DFT results

With r2SCAN+U+rVV10, we obtain for InCoTeO₅ [P2₁/m, monoclinic] a ΔH_f of -1.25 eV per atom. With r²SCAN, we obtain for TiSc₂Si [Pbcm, orthorhombic] (remark: the magnetic order is undecided) a magnetization M of 0.23 μB/atom. With r2SCAN+rVV10, we obtain for Bi₂SrRaFr₂ [P-4m2, tetragonal] a modulus of rigidity of 5.4 GPa and an elastic modulus of 14.4 GPa. Calculations on TiCrCaSrO₆ [Pc, monoclinic] with r2SCAN+U yield a mass density of 4.78 g/cm^3 and an E_hull (compound itself excluded from the hull) of 47 meV per atom. With r²SCAN, we obtain for Ta₂Ti₃C₄ [C2/m, monoclinic] a mass density of 8.84 g/cm^3, an E_hull (compound itself excluded from the hull) of 35 meV per atom, an E_coh of 7.60 eV per atom and a N(E_F) of 0.28 per eV per atom. With r²SCAN, we obtain for CaRu2Ge2 [I4/mmm] a ΔH_f of -0.56 eV per atom. Calculations on Lu₂Sr₂O₅ [P2/c, monoclinic] with r²SCAN yield an atomic volume of 16.1 Å³ per atom. With r2SCAN+U+rVV10, we obtain for VYI₅ [C2/m, monoclinic] (remark: the magnetic order is undecided) a magnetization M of 0.43 μB/atom. With r2SCAN+rVV10, we obtain for SnGe₂O₅ [P-3, trigonal] an atomic volume of 12.6 Å³ per atom. With r²SCAN, we obtain for the (01-11) surface of GaVO4 [P3121] a surface energy of 0.85 J/m2. With r2SCAN+U, we obtain for V₂Ni₂O₇ [P2₁/c, monoclinic] (remark: the magnetic order is undecided) a maximum local magnetic moment of 1.69 μ_B, a saturation magnetisation μ_0M_s of 0.00 T and an energy gain of the FM state over the most stable alternative spin configuration of -3 meV per magnetic atom. Experimentally, Mn2NiO4 (Fd-3m) has a bulk modulus of 206 GPa. Calculations on inverse spinel Mn₂NiO₄ [P4₁22, tetragonal] with r2SCAN+U yield a bulk modulus K of 179 GPa. Calculations on InZn₂AgSe₃S [P1, triclinic] with r2SCAN+rVV10 yield a modulus of rigidity of 21 GPa and an elastic modulus of 57 GPa. Calculations on CoSr₂Se₄ [Pc, monoclinic] with r²SCAN yield a mass density of 4.97 g/cm^3, an E_hull (compound itself excluded from the hull) of 73 meV per atom, an E_coh of 4.06 eV per atom and a N(E_F) of 0.22 per eV per atom. Calculations on ZrCuBa₂N₃ [P4/nmm, tetragonal] with r²SCAN yield a mass density of 5.83 g/cm^3, an E_hull (compound itself excluded from the hull) of 43 meV per atom and an E_coh of 5.05 eV per atom. Calculations on NiCu₃O₆ [P1, triclinic] with r2SCAN+U yield a theoretical VBM–CBM gap of 0.24 eV. With r²SCAN, we obtain for Y2MgO4 [P21/m] an atomic volume of 14.2 Å³ per atom. With r2SCAN+U+rVV10, we obtain for HfNiBi₂O₆ [R3, rhombohedral] an atomic volume of 15.2 Å³ per atom. Calculations on LiB₂C₅N [Pnma, orthorhombic] with r²SCAN yield a mass density of 2.14 g/cm^3, an E_hull (compound itself excluded from the hull) of 86 meV per atom and an E_coh of 6.68 eV per atom. With r²SCAN, we obtain for Pd₃H₂ [P-3m1, trigonal] an atomic volume of 10.0 Å³ per atom. With r2SCAN+U, we obtain for TiCu₃Cs₂F₁₂ [R-3m, rhombohedral] an atomic volume of 16.0 Å³ per atom. With r²SCAN, we obtain for V5Mn2Zn3 [P4/mmm] (remark: the magnetic order is undecided) a magnetization M of 0.03 μB/atom. Calculations on chalcopyrite GaAgSe₂ [I-42d, tetragonal] with r²SCAN yield a modulus of rigidity of 17 GPa and an elastic modulus of 47 GPa. With r2SCAN+DMFT at 600 K with J = 0.1 eV and a fixed double counting, paramagnetic, we obtain for Pd₆NiSr₂ [R-3m, rhombohedral] (j: 0.1, double counting: fixed, bands: r2scan, kelvin: 600) a DMFT bandgap E_g in the PM phase of 0.0 eV, a maximum single-axis long-lived local moment of the paramagnetic phase from DMFT of 0.79 μ_B and a max. local √⟨m_z²⟩ (DMFT) of 1.01 μ_B.